Calculated properties

r2SCAN gives tetragonal ZrTi2AgN (space group P4/mmm, #123) (ε_[110] = +2%, uniaxial) a lattice constant a of 4.181 Å, a lattice constant c of 4.436 Å, a density of 6.616 g/cm³, a mean distance to the nearest neighbour of 2.281 Å, a shortest distance from Ag to its first shell of neighbours of 2.917 Å and a longest distance from Ag to its first shell of neighbours of 3.048 Å.
PBEsol gives rhombohedral SrPdZn2 (space group R3m, #160) (remark: without LO-TO splitting) a highest zone-center phonon of 212 cm⁻¹.
rVV10 predicts that monoclinic ordered InSe0.25S0.75 (space group Cm, #8) (+1% (100) biaxial strain, out-of-plane dimension fixed) (remark: without LO-TO splitting) has a highest zone-center phonon of 278 cm⁻¹.
r²SCAN+rVV10 predicts that orthorhombic LuPt (space group Cmcm, #63) has a density of states within about 0.2 eV of the Fermi level of 0.601 states/eV per atom and a mean Fermi velocity of 5.294 10⁵ m/s.